First-principles data

When YAlGeO5 (space group Pbam) (+3.38% shear strain between [100] and [001]) is calculated with PBEsol, the computed band gap is 4.00 eV.
When RuIrAg3Al5 intermetallic (space group Cm) (in the RuIrCu3Al5 lattice) is calculated with HSE06, the density of states within about 0.2 eV of the Fermi level is 0.225 states/eV per atom.
We ran HISS on Nb2CrMn3Ru6 intermetallic (space group C2/m) and found that its density of states within about 0.4 eV of the Fermi level is 0.298 states/eV per atom, its spin polarisation near the Fermi level is 45.92 % and its largest spin moment on one atom is 4.161 μB.
We ran r²SCAN on Hf2CrNi intermetallic (space group P4/mmm) and found that its bulk modulus is 137 GPa.
When KCdN3O6 (space group R3) is calculated with BEEF-vdW, the energy of formation is -0.68 eV/atom.
We ran r²SCAN on LiTiIrSn intermetallic (space group F-43m) and found that its lowest optical phonon at the zone centre (negative if imaginary) is 168.0 cm⁻¹.
When ZrTaNi2Ge4 (space group P4mm) is calculated with LDA, the computed band gap is 0.00 eV.
We ran PBEsol on KTlIn2ICl3 (space group Pm) (remark: without LO-TO splitting) and found that its top optical phonon is 159 cm-1.
We ran SCAN+rVV10 on MnCo4Pd intermetallic (space group P3m1) and found that its density of states within about 0.2 eV of the Fermi level is 0.669 states/eV per atom, its spin polarisation near the Fermi level is -53.85 % and its largest spin moment on one atom is 3.383 μB.
When SnPt2SSe5 (space group P3m1) is calculated with mBEEF, the density of states within about 0.2 eV of the Fermi level is 0.115 states/eV per atom.
We ran PBEsol on CoPt6Ni intermetallic (space group P4/mmm) and found that its density is 19.10 g/cm³, its mean distance to the nearest neighbour is 2.701 Å, its lattice constant a is 3.824 Å, its lattice constant c is 7.657 Å and its mean distance from the Co site to its 12 nearest neighbours is 2.702 Å.
When the vanadium tin iridium sulfide VSnIrS6 (space group Cm) is calculated with OFR2 (remark: doubtful: it includes the strain energy of another functional's geometry), the energy of formation is -0.66 eV/atom.
When La3Mg4Y intermetallic (space group P4/mmm) (in the Sr3Mg4Y lattice) is calculated with PBEsol, the mean distance to the nearest neighbour is 3.471 Å and the mean distance from the La site to its 14 nearest neighbours is 3.750 Å.
We ran r²SCAN+rVV10 on C8H5NiS5 (space group P21) (P = 6 GPa) (remark: doubtful: the gap is so narrow that the bands may be crossed or inverted) and found that its computed band gap is 0.14 eV.
When CoRu5Sn6 intermetallic (space group C2/m) (+1.2% (001) biaxial strain) is calculated with CHGNet 0.3.0 (machine-learned potential), the volume is 19.6 Å³/atom.
When the sodium lithium zinc telluride NaLiZnTe2 (space group P3m1) is calculated with SevenNet-0+D3(BJ) (machine-learned potential), the bulk modulus is 29 GPa.